Computed values

formula; theory; remark; thermochemical threshold at 0 K [eV]
the gas-phase dissociative ionization e⁻ + GaMe3(OH2) → GaMe3 + H2O⁺ + 2 e⁻; r2SCAN-D4//ωB97X-D3(BJ); not checked against measurements; 12.77